Calculations on a reaction intermediate of Sn(C2H5)Cl + Zn(C2H5)2 → Sn(C2H5)2 + Zn(C2H5)Cl (ligand exchange, gas phase) (singlet, with both the old and the new bonds, off the path) with ωB97X-D3(BJ) yield a r(Sn–Cl) of the scissile bond of 2.61 Å, a tin-chlorine bond order from Mayer analysis for the bond that the reaction breaks of 0.45, a r(Zn–C) of the scissile bond of 2.45 Å, a zinc-carbon bond order from Mayer analysis for the bond that the reaction breaks of 0.22, a Sn-C bond distance (bond that forms during the reaction) of 2.27 Å and a Sn-C Mayer bond order (bond formed by the reaction) of 0.79.
Calculations on an intermediate of the gas-phase ligand exchange SnCl2 + Ga(CH3)3 → Sn(CH3)Cl + Ga(CH3)2Cl (singlet, with both the old and the new bonds) with ωB97X-D3(BJ) yield a r(Sn–Cl) of the scissile bond of 2.51 Å, a tin-chlorine bond order from Mayer analysis for the bond that the reaction breaks of 0.64, a r(Ga–C) of the scissile bond of 2.11 Å, a gallium-carbon bond order from Mayer analysis for the bond that the reaction breaks of 0.63, a Sn-C bond distance (bond that forms during the reaction) of 2.60 Å and a Sn-C Mayer bond order (bond formed by the reaction) of 0.46.
Calculations on gaseous SnCl3(hfac)⁺ (doublet, cation of: trichloro(hexafluoroacetylacetonato)tin) with ωB97X-D3(BJ) yield a center–ligand internuclear distance R(Sn–Cl) of 2.248 Å, a minimum Sn–O distance between central atom and ligand of 2.178 Å, a maximum Sn–O distance (central atom to ligand) of 2.660 Å, a narrowest Cl–Sn–Cl angle of 110 degrees, a max. bond angle Cl-Sn-Cl of 127 degrees and a smallest Cl–Sn–O valence angle of 76 degrees.
Calculations on the transition state for the gas-phase abstraction reaction SnCl2 + SiCl3 → SnCl + SiCl4 (doublet path) with ωB97X-D3(BJ) yield a length of the breaking Sn–Cl bond of 2.64 Å, a MBO(Sn–Cl) for the breaking bond of 0.47, a bond-forming Si···Cl distance of 2.28 Å and a Si–Cl Mayer bond order (forming bond) of 0.76.